compound  symmetry  system  theory  remark  result
Zr2Sn  I4/mcm  (101) surface, 4.4 Å film  optB88-vdW  -  calculated band gap 0.00 eV
SrO4Cl2  #68  2D form, 2 layers thick  vdW-DF3-opt2  -  ionization energy 4.81 eV
HfTeH2  #160  Sb_Te, sublattice concentration 1/16  rMS-RPBEl  doubtful: it includes the strain energy of another functional's geometry  substitution energy 1.20 eV
TiSnPt2Se8  #12  -  HSE12s  -  density of states within about 0.4 eV of the Fermi level 0.140 states/eV per atom
Ba2CrNbO6  #225  Co_Cr, sublattice concentration 1/4  r²SCAN  not the ground state  lattice constant a 8.059 Å; mean distance from the doped site to its 6 nearest neighbours 2.040 Å; change in volume per atom 0.182 %
Ba3Sr2In4  P-3m1  Hf substituting for Sr, 1 in 8  r²SCAN  -  lattice constant a 5.881 Å; lattice constant c 11.15 Å; mean distance from the doped site to its 14 nearest neighbours 3.665 Å; change in volume per atom -2.497 %
TiGeTe4  -  neutral Te_Ti in a sheet, vs. pure elements, 36 atoms/cell  PET-MAD-S 1.6+D3(BJ) (machine-learned potential)  -  formation energy 3.86 eV
ZrNbCu2Si4  #99  Sc_Zr, sublattice concentration 1/4  r²SCAN  -  lattice constant a 3.623 Å; lattice constant c 8.959 Å; mean distance from the doped site to its 12 nearest neighbours 2.853 Å; change in volume per atom 0.028 %